DFT results

We ran LDA on r²SCAN+rVV10 geometries on a free-standing (111) film of 6 cation layers cut from polar orthorhombic (Pca21) ZrO2 (polar axis c, with 1 × (OH⁻ added on the positive face and H⁺ added on the negative face), doped with 1 La for Zr and 1 interstitial H per 46 Å² cell, dopants in the outermost cation layer at the polarization's negative face) (remark: the same calculation in r2SCAN+rVV10 missed its lab check) and found that its La segregation energy with respect to the middle of the slab (negative values favour segregation) is -1.938 eV per La.
When a freestanding HfO₂ membrane with (111) faces and 6 cation layers, derived from the monoclinic P21/c polymorph (no surface passivation, La incorporated on Hf sites of the uppermost cation layer, 2 per 49 Å² cell along with 1 oxygen vacancy) is calculated with r²SCAN+rVV10 (remark: this method missed its lab check), the La segregation energy with respect to the middle of the slab (negative values favour segregation) is -1.739 eV per La.
When an isolated slab with 6 metal-atom layers built from bulk ferroelectric Pca21 Hf₀.₅Zr₀.₅O₂ in the (010) orientation (polar axis c, Hf and Zr in alternate planes, 2×1 cell, bare, doped with 1 La for Hf and 1 interstitial H per 53 Å² cell, dopants in the outermost cation layer) is calculated with r²SCAN+rVV10 (remark: this method missed its lab check; the doped film is only metastable with the dopants in the middle; includes a lasting rearrangement of the host with the dopants in the middle), the La segregation energy with respect to the middle of the slab (negative values favour segregation) is -1.788 eV per La.